Relaxed structures from a DFT study of these cases:
- Ir in place of one Ti atom in the top plane of the Ti(0001) surface
- Ir in place of one Ti atom 2.2 Å below the Ti(0001) surface
- Ir in place of one Ti atom 4.5 Å below the Ti(0001) surface

They can include metastable forms, forms that only their symmetry keeps from distorting, and reference structures, such as a clean host or a free molecule. Many lattices were held, and may come from another functional. Learned potentials proposed many of the starting structures, and made any amorphous part.

A slab (1 Ir and 41 Ti atoms), relaxed in rev-vdW-DF2 with the first 14 atoms held:
42
Lattice="7.7096 0 0 -3.8548 6.6767 0 0 0 25" pbc="T T F"
Ti 6.058 0.318 5.5
Ti 1.101 1.272 5.5
Ti 3.855 2.225 5.5
Ti -1.101 3.179 5.5
Ti 1.652 4.133 5.5
Ti 4.405 5.087 5.5
Ti -0.551 6.041 5.5
Ti 4.406 0.636 7.805
Ti -0.551 1.59 7.805
Ti 2.203 2.543 7.805
Ti 4.956 3.497 7.805
Ti 0 4.451 7.805
Ti 2.753 5.405 7.805
Ti -2.203 6.359 7.805
Ti 6.05 0.332 10.138
Ti 1.103 1.263 10.141
Ti 3.853 2.21 10.135
Ti -1.089 3.183 10.136
Ti 1.644 4.136 10.139
Ti 4.403 5.088 10.139
Ti -0.548 6.035 10.157
Ti -0.554 1.619 12.431
Ti 2.221 2.556 12.416
Ti 4.948 3.45 12.407
Ti 2.728 5.423 12.442
Ti -2.182 6.363 12.441
Ti 4.387 0.617 12.46
Ti -0.037 4.458 12.475
Ti 4.404 5.034 14.635
Ti 1.095 1.291 14.727
Ti 1.667 4.116 14.749
Ti 6.147 0.326 14.756
Ti 3.891 2.187 14.807
Ti -1.11 3.261 14.846
Ti -0.49 6.051 14.949
Ir 2.246 5.486 16.765
Ti 2.09 2.499 16.939
Ti 4.695 3.65 16.925
Ti -2.606 6.33 16.858
Ti -0.618 1.697 16.956
Ti 4.356 0.686 17.069
Ti -0.117 4.484 17.123

A slab (1 Ir and 41 Ti atoms), relaxed in rev-vdW-DF2 with the first 14 atoms held:
42
Lattice="7.7096 0 0 -3.8548 6.6767 0 0 0 25" pbc="T T F"
Ti 6.058 0.318 5.5
Ti 1.101 1.272 5.5
Ti 3.855 2.225 5.5
Ti -1.101 3.179 5.5
Ti 1.652 4.133 5.5
Ti 4.405 5.087 5.5
Ti -0.551 6.041 5.5
Ti 4.406 0.636 7.805
Ti -0.551 1.59 7.805
Ti 2.203 2.543 7.805
Ti 4.956 3.497 7.805
Ti 0 4.451 7.805
Ti 2.753 5.405 7.805
Ti -2.203 6.359 7.805
Ti 6.061 0.315 10.125
Ti 1.129 1.281 10.14
Ti 3.835 2.236 10.141
Ti -1.092 3.185 10.14
Ti 4.395 5.101 10.132
Ti -0.557 6.017 10.131
Ti 1.646 4.138 10.165
Ti 4.358 0.647 12.385
Ti -0.533 1.586 12.403
Ti 4.987 3.459 12.405
Ti -2.191 6.385 12.427
Ti 2.158 2.579 12.489
Ti 0.009 4.477 12.484
Ti 2.735 5.373 12.488
Ti 6.011 0.392 14.636
Ti 4.476 5.062 14.653
Ti 3.815 2.225 14.764
Ti -1.049 3.149 14.797
Ti -0.562 6.065 14.817
Ti 1.01 1.209 14.85
Ti 1.694 4.196 14.985
Ir 3.055 5.801 16.606
Ti 4.908 3.523 16.9
Ti 4.447 0.635 16.951
Ti 2.21 2.469 16.985
Ti -0.087 4.479 17.016
Ti -0.547 1.672 17.054
Ti -2.148 6.384 17.073

A slab (1 Ir and 41 Ti atoms), relaxed in rev-vdW-DF2 with the first 14 atoms held:
42
Lattice="7.7096 0 0 -3.8548 6.6767 0 0 0 25" pbc="T T F"
Ti 6.058 0.318 5.5
Ti 1.101 1.272 5.5
Ti 3.855 2.225 5.5
Ti -1.101 3.179 5.5
Ti 1.652 4.133 5.5
Ti 4.405 5.087 5.5
Ti -0.551 6.041 5.5
Ti 4.406 0.636 7.805
Ti -0.551 1.59 7.805
Ti 2.203 2.543 7.805
Ti 4.956 3.497 7.805
Ti 0 4.451 7.805
Ti 2.753 5.405 7.805
Ti -2.203 6.359 7.805
Ti 3.831 2.222 10.14
Ti -1.089 3.165 10.125
Ti 1.655 4.139 10.137
Ti 6.047 0.353 10.153
Ti 1.1 1.271 10.178
Ti 4.431 5.102 10.151
Ti -0.56 6.042 10.163
Ti 4.961 3.429 12.391
Ti -0.031 4.458 12.389
Ti 2.763 5.428 12.376
Ti 4.376 0.609 12.463
Ti -0.532 1.647 12.451
Ti 2.203 2.655 12.454
Ti -2.18 6.382 12.502
Ir -0.577 6.143 14.598
Ti 6.215 0.439 14.741
Ti 4.258 5.008 14.707
Ti 1.136 1.444 14.779
Ti 3.836 2.27 14.755
Ti 1.486 4.441 14.847
Ti -1.174 3.445 14.854
Ti 4.434 0.402 16.709
Ti -2.061 6.143 16.656
Ti -0.466 1.694 16.922
Ti 2.223 2.699 16.897
Ti 4.965 3.474 16.981
Ti 2.79 5.485 16.983
Ti 0.009 4.442 17.293

A slab (1 Ir and 41 Ti atoms), relaxed in rev-vdW-DF2 with the first 14 atoms held:
42
Lattice="7.7096 0 0 -3.8548 6.6767 0 0 0 25" pbc="T T F"
Ti 6.058 0.318 5.5
Ti 1.101 1.272 5.5
Ti 3.855 2.225 5.5
Ti -1.101 3.179 5.5
Ti 1.652 4.133 5.5
Ti 4.405 5.087 5.5
Ti -0.551 6.041 5.5
Ti 4.406 0.636 7.805
Ti -0.551 1.59 7.805
Ti 2.203 2.543 7.805
Ti 4.956 3.497 7.805
Ti 0 4.451 7.805
Ti 2.753 5.405 7.805
Ti -2.203 6.359 7.805
Ti 1.078 1.27 10.128
Ti 1.656 4.157 10.14
Ti 4.406 5.083 10.137
Ti 6.054 0.321 10.178
Ti 3.853 2.199 10.153
Ti -1.071 3.174 10.153
Ti -0.547 6.054 10.165
Ti 2.133 2.576 12.395
Ti 4.963 3.483 12.382
Ti -2.19 6.387 12.393
Ti 4.408 0.603 12.505
Ti -0.522 1.551 12.454
Ti -0.014 4.497 12.461
Ti 2.84 5.354 12.454
Ir -0.495 6.026 14.595
Ti 3.837 2.402 14.707
Ti -1.101 2.997 14.743
Ti 6.166 0.212 14.783
Ti 1.676 4.148 14.755
Ti 1.339 1.219 14.852
Ti 4.717 5.084 14.854
Ti 4.126 0.627 16.653
Ti -0.241 4.556 16.705
Ti -0.531 1.475 16.924
Ti 2.854 5.322 16.907
Ti 2.158 2.559 16.978
Ti 4.985 3.435 16.987
Ti -2.238 6.371 17.292

A slab (1 Ir and 41 Ti atoms), relaxed in rev-vdW-DF2 with the first 14 atoms held:
42
Lattice="7.7096 0 0 -3.8548 6.6767 0 0 0 25" pbc="T T F"
Ti 6.058 0.318 5.5
Ti 1.101 1.272 5.5
Ti 3.855 2.225 5.5
Ti -1.101 3.179 5.5
Ti 1.652 4.133 5.5
Ti 4.405 5.087 5.5
Ti -0.551 6.041 5.5
Ti 4.406 0.636 7.805
Ti -0.551 1.59 7.805
Ti 2.203 2.543 7.805
Ti 4.956 3.497 7.805
Ti 0 4.451 7.805
Ti 2.753 5.405 7.805
Ti -2.203 6.359 7.805
Ti 3.774 2.229 10.133
Ti 1.694 4.206 10.133
Ti 4.457 5.022 10.133
Ti -0.554 6.044 10.084
Ti 6.09 0.366 10.167
Ti 1.05 1.276 10.159
Ti -1.073 3.127 10.166
Ti 4.28 0.664 12.364
Ir -0.538 1.584 12.41
Ti 2.044 2.623 12.446
Ti 4.962 3.321 12.438
Ti 0.09 4.553 12.367
Ti 2.908 5.475 12.44
Ti -2.164 6.24 12.377
Ti 5.946 0.565 14.645
Ti -0.797 3.142 14.646
Ti 0.974 1.014 14.691
Ti 3.702 2.172 14.712
Ti 1.702 4.294 14.72
Ti 4.559 4.961 14.716
Ti -0.541 6.029 14.792
Ti 2.054 2.532 16.746
Ti 5.062 3.349 16.733
Ti 2.849 5.547 16.727
Ti 4.427 0.661 16.906
Ti 0.029 4.413 16.917
Ti -2.222 6.32 16.948
Ti -0.538 1.574 16.988
